Computed values

FeBr₂ [C2/m], lattice parameters set to MnBr₂ values by PBEsol+SOC => density of states within about 0.4 eV of the Fermi level 1.062 states/eV per atom, largest spin moment on one atom 3.458 μB, largest orbital moment on one atom, in size 0.118 μB [experiment: unstrained FeBr2 (P-3m1): ordered moment = 4.2 μB (for Fe, 4.2 K)]
Pd6NiAu [P4/mmm], spins ferromagnetic by r2SCAN => density of states within about 0.4 eV of the Fermi level 1.104 states/eV per atom, spin polarisation near the Fermi level -41.29 %, largest spin moment on one atom 1.076 μB
Hf2Zr2CrN5 [Immm], spins alternating (110) planes by PBEsol => density of states within about 0.4 eV of the Fermi level 0.445 states/eV per atom, largest spin moment on one atom 2.088 μB, energy relative to the ferromagnetic start 228.7 meV per Cr atom
CoCu6Al7 [P2/m], +1.5% biaxial strain in the (001) plane, other dimensions held by r²SCAN+rVV10 (remark: doubtful: the k-mesh, or the interpolation on it, may be too coarse) => density of states within about 0.4 eV of the Fermi level 0.251 states/eV per atom
NbMo₃S₇Se [Cm] by HSE06+D3(BJ) => density of states within about 0.4 eV of the Fermi level 0.207 states/eV per atom
Co₆Li₂CdSi₃ [Cmmm], lattice parameters set to Co₆Zn₂CdSi₃ values by PBEsol (remark: doubtful: the average over energy may be far from the value at the Fermi level itself, and can even change the other way) => density of states within about 0.4 eV of the Fermi level 0.828 states/eV per atom
4Hb-TaSe₂, ε_[112̄0] = -2.4%, uniaxial by rev-vdW-DF2 => density of states within about 0.4 eV of the Fermi level 0.542 states/eV per atom, energy relative to the unstrained cell 5.361 meV/atom, uniaxial stress, positive in tension -3.498 GPa
ordered Ta₀.₅Nb₀.₅Pt₇ [P1̄] by HSE12s => density of states within about 0.4 eV of the Fermi level 0.548 states/eV per atom
NbP₆O₁₂ [R3̄] by r²SCAN-L => density of states within about 0.4 eV of the Fermi level 0.276 states/eV per atom
Ru6Al4SiGe [C2/m], -1% uniaxial strain along [100] by r2SCAN => density of states within about 0.4 eV of the Fermi level 0.536 states/eV per atom, energy relative to the unstrained cell 1.405 meV/atom, uniaxial stress, positive in tension -3.346 GPa
Li₂Sn₃PbTe₆ [C2/m] by HSE06 => density of states within about 0.4 eV of the Fermi level 0.320 states/eV per atom
Mg₇FeO₈ [P4/mmm] by r2SCAN => density of states within about 0.4 eV of the Fermi level 0.141 states/eV per atom, spin polarisation near the Fermi level -99.91 %, largest spin moment on one atom 3.627 μB